PET-OMat-S (machine-learned potential) run on BaSrTi2O6 (Fm-3m), +3% biaxial strain in the (001) plane finished: energy relative to the unstrained cell = 20.79 meV/atom, mean in-plane stress, positive in tension = 8.234 GPa
PBE+D3(BJ) run on hexagonal WSSe (No. 187), -3% biaxial strain in the (0001) plane, other dimensions held finished: energy relative to the unstrained cell = 30.20 meV/atom, mean in-plane stress, positive in tension = -9.222 GPa
rigid-ion Morse (force field) run on monoclinic Ti3SrBa2O9 (No. 6), -1.6% biaxial strain in the (001) plane (remark: doubtful) finished: energy relative to the unstrained cell = 4.712 meV/atom, mean in-plane stress, positive in tension = -3.873 GPa
EAM (force field) run on monoclinic Mo5W2 (No. 12), -1.5% uniaxial strain along [001], other dimensions held finished: energy relative to the unstrained cell = 5.395 meV/atom, uniaxial stress, positive in tension = -7.384 GPa
MEAM (force field) run on Co3Pd (Imm2), -1% uniaxial strain along [100] finished: energy relative to the unstrained cell = 1.171 meV/atom, uniaxial stress, positive in tension = -3.059 GPa
r²SCAN+rVV10 run on InGaS2 (P-6m2), +4.5% biaxial strain in the (0001) plane, other dimensions held finished: energy relative to the unstrained cell = 34.35 meV/atom, mean in-plane stress, positive in tension = 4.779 GPa
PET-OMat-S (machine-learned potential) run on orthorhombic Nb2O5 (No. 59), -3% biaxial strain in the (010) plane finished: energy relative to the unstrained cell = 17.94 meV/atom, mean in-plane stress, positive in tension = -6.978 GPa
PET-MAD-S 1.6+D3(BJ) (machine-learned potential) run on W2SSe3, 2D sheet, +1.6% uniaxial strain in its plane, at right angles to a shortest lattice vector, other dimensions held finished: energy relative to the unstrained cell = 2.940 meV/atom, uniaxial stress, positive in tension = 1.891 N/m
EAM (force field) run on L12 Au3Ag, +1.5% biaxial strain in the (001) plane finished: energy relative to the unstrained cell = 1.917 meV/atom, mean in-plane stress, positive in tension = 1.156 GPa
DFT (PBE) run on Ta2Se8I (I422), +0.8% biaxial strain in the (001) plane finished: energy relative to the unstrained cell = 0.064 meV/atom, mean in-plane stress, positive in tension = 0.269 GPa
PET-MAD-S 1.6 (machine-learned potential) run on C14 Al2Hf, +1.6% biaxial strain in the (0001) plane, other dimensions held finished: energy relative to the unstrained cell = 7.655 meV/atom, mean in-plane stress, positive in tension = 4.346 GPa
EAM (force field) run on orthorhombic MoW (No. 67), +2% biaxial strain in the (100) plane finished: energy relative to the unstrained cell = 20.49 meV/atom, mean in-plane stress, positive in tension = 10.15 GPa